{"formula": "cubic AlAs8In7", "sg": "#216", "xc": "AMSET without the carriers' screening of phonons (r2SCAN's bands fitted to HSE06's, with spin-orbit coupling)", "Seebeck coefficient calculated with AMSET at 900 K and an electron concentration of 10¹⁹ cm⁻³ [uV/K]": -114, "1/τ_POP (electrons, pure crystal, 900 K) [per ps]": 23.9, "fraction of electron scattering due to polar phonons in the pure crystal at 900 K [%]": 92}
{"formula": "orthorhombic N3Sc2Zr", "sg": "#71", "xc": "isotropic Eliashberg theory in r2SCAN", "isotropic Eliashberg Tc (r2SCAN) [K]": 0.2}
{"formula": "rhombohedral F6KOs", "sg": "#148", "xc": "DFT-r2SCAN", "largest atom-resolved magnetic moment [μ_B]": 1.42, "saturation magnetisation μ_0M_s [T]": 0.00, "energy of the lowest non-ferromagnetic order relative to the ferromagnetic state [meV per magnetic atom]": -1}
{"formula": "BaGdCl5", "sg": "C2/c", "xc": "DFT-HSE06", "calculated smallest valence-to-conduction band separation at the same k-point [eV]": 5.25}
{"formula": "trigonal Ga5GeLa3O14", "sg": "#143", "xc": "DFT-r2SCAN", "density [g/cm3]": 5.93, "ΔE vs. competing phases [meV per atom]": 0, "cohesive energy per atom [eV/atom]": 5.67}
{"formula": "LN-type O3SnZn", "case": "temperature: 300, bands: hse06, carriers: electrons, doping: 19", "xc": "perturbation theory (r2SCAN)", "optical dielectric constant (AMSET input)": 4.3}
{"formula": "Ruddlesden-Popper Ba2ZrO4", "sg": "I4/mmm", "case": "(001) surface", "xc": "r2SCAN+rVV10", "surface energy σ [J/m^2]": 0.75}
{"formula": "PrMg2Rh", "sg": "Cmcm", "xc": "DFT-r2SCAN", "density [g/cm3]": 5.36, "ΔE vs. competing phases [meV per atom]": 3, "DOS(EF) [per eV per atom]": 0.63}
{"formula": "chalcopyrite As2BeGe", "xc": "a model fitted to full electron-phonon transport (PBEsol, on bands fitted to HSE06's, with spin-orbit coupling)", "peak directionally averaged thermoelectric power factor for holes, predicted by a model fit to full matrix elements [μW/(cm K²)]": 33}
{"formula": "triclinic HfO8Zr3", "sg": "#1", "xc": "DFT-r2SCAN", "largest eigenvalue of κ_lat (r2SCAN, phonon BTE, T = 300 K) [W m-1 K-1]": 8.84}
{"formula": "CuTl2P", "sg": "R3m", "xc": "optB86b-vdW", "remark": "with spin-orbit coupling", "ΔE vs. competing phases [meV per atom]": 68}
{"formula": "wurtsalt N2ZnZr", "xc": "r2SCANh", "high-frequency relative permittivity": 7.38, "frequency of the lowest Γ-point optical mode [cm⁻¹]": 103, "highest Γ-point phonon frequency including LO–TO splitting [cm⁻¹]": 749}
{"formula": "triclinic Na4NiO4", "sg": "#2", "xc": "r2SCAN+U", "magnetic moment per atom [μ_B/atom]": 0.22}
{"formula": "MgBeGe2As4", "sg": "I-4", "xc": "r2SCAN+rVV10", "average volume per atom [Å^3/atom]": 22.0}
{"formula": "KB6", "sg": "Pm-3m", "case": "(111) surface", "xc": "DFT-r2SCAN", "surface energy σ [J/m^2]": 1.49}
{"formula": "orthorhombic YZr", "sg": "#57", "xc": "DFT-r2SCAN", "largest atom-resolved magnetic moment [μ_B]": 0.12, "saturation magnetisation μ_0M_s [T]": 0.04, "Fermi-level spin polarization magnitude [%]": 9, "energy of the lowest non-ferromagnetic order relative to the ferromagnetic state [meV per magnetic atom]": 8}
{"formula": "monoclinic Ag2CdSSiTe3", "sg": "#8", "case": "(010) surface plane", "xc": "DFT-r2SCAN", "surface energy σ [J/m^2]": 0.36}
{"formula": "monoclinic CaO4Ru", "sg": "#13", "xc": "DFT-HSE06", "calculated band-gap energy [eV]": 1.90}
{"formula": "tetragonal Al2AsBi", "sg": "#122", "case": "pair: As Bi", "xc": "a learned potential, in random cells that it relaxed and DFT didn't", "E_ord (MLIP energies, cells relaxed with the MLIP and not DFT) [meV per atom]": 17}
{"formula": "Hf6C", "sg": "R-3", "case": "(10-11) surface", "xc": "DFT-r2SCAN", "work function Φ [eV]": 3.37}
{"formula": "tetragonal Ba8HfO24Ti7", "sg": "#107", "xc": "the Bethe-Salpeter equation for an X-ray absorption spectrum (on r2SCAN's bands)", "remark": "at one of O's 10 sites", "BSE absorption cross-section at the first O K-edge peak [Mb]": 1.66}
{"formula": "tetragonal Ag8Al4Ba", "sg": "#139", "xc": "G₀W₀@r2SCAN", "G0W0 electron lifetime at 2 eV [fs]": 10.0, "mean free path for inelastic scattering of 2 eV electrons at the G0W0 level [nm]": 7.2, "mean free path for inelastic scattering of 5 eV electrons at the G0W0 level [nm]": 1.9, "G0W0 hole lifetime at 2 eV [fs]": 6.7, "G0W0 hole inelastic mean free path at 2 eV [nm]": 5.0}
{"formula": "hexagonal Fe3Pt", "sg": "#194", "xc": "DFT-r2SCAN", "formation energy [eV/atom]": -0.12}
{"formula": "ScSbSe3", "sg": "R3m", "xc": "r2SCAN+rVV10", "formation energy [eV/atom]": -1.09}
{"formula": "MnCrTi(PO4)3", "sg": "R3c", "xc": "r2SCAN+U", "remark": "the magnetic order is undecided", "largest atom-resolved magnetic moment [μ_B]": 4.33, "saturation magnetisation μ_0M_s [T]": 0.11, "energy of the lowest non-ferromagnetic order relative to the ferromagnetic state [meV per magnetic atom]": -9}
{"formula": "tetragonal C4HfZr4", "sg": "#87", "xc": "the Boltzmann equation for a metal (on r2SCAN's electron-phonon coupling, with PBEsol's spin-orbit correction)", "conduction-electron mean free path at 300 K calculated with r2SCAN plus any correction for spin-orbit interaction [nm]": 10.1, "phonon-limited electrical resistivity at 300 K (r2SCAN, including any spin-orbit correction) [μΩ·cm]": 24.19, "r2SCAN square-wire resistivity ρ (w = 8 nm, T = 300 K, any SOC correction included) [μΩ·cm]": 40.8, "electron Drude lifetime τD at T = 300 K from r2SCAN, with spin–orbit correction if any [fs]": 17.9, "maximum-to-minimum directional resistivity ratio": 1.09, "minimum eigenvalue of the electron-phonon resistivity tensor ρe-ph at 300 K [μΩ·cm]": 22.85}
{"formula": "orthorhombic Ag3PS4", "sg": "#31", "xc": "r2SCAN+rVV10", "maximum acousto-optic figure of merit M2 for longitudinal waves [10⁻¹⁵ s³/kg]": 38.60, "highest value of the Brillouin figure n⁷p²/(ρv) [10⁻⁹ m² s/kg]": 1420, "pressure coefficient of the mean refractive index [10⁻³ per GPa]": 20.72, "stress-optical constant C_max [per TPa]": 47.62}
{"formula": "Ba3La4O9", "sg": "R3", "case": "(02-27) surface", "xc": "DFT-r2SCAN", "surface energy σ [J/m^2]": 0.73}
{"formula": "trigonal O8RbSe2Y", "sg": "#164", "xc": "the Bethe-Salpeter equation (on r2SCAN's bands)", "lowest singlet exciton binding energy from the Bethe–Salpeter equation [eV]": 2.248, "E(S1) − E(T1) [meV]": 578.0, "f_osc (first bright exciton, optimal polarization) [per nm³]": 0.205, "total oscillator strength per unit volume of the lowest-energy bright exciton [per nm³]": 0.14, "E(first non-dark singlet) − E(S1) [meV]": 0.000, "E(first bright exciton) − E(S1) [meV]": 0.000}
{"formula": "beta-La2O6W", "xc": "HSE06, of the electrons alone, at long wavelengths", "Δn": 0.008, "refractive index n": 2.091}
{"formula": "monoclinic Hf5O2", "sg": "#15", "case": "(100) surface plane", "xc": "DFT-r2SCAN", "work function Φ [eV]": 3.43}
{"formula": "orthorhombic CoHg2La6", "sg": "#38", "case": "(010) surface plane, non-spin-polarized", "xc": "DFT-r2SCAN", "surface energy σ [J/m^2]": 0.83}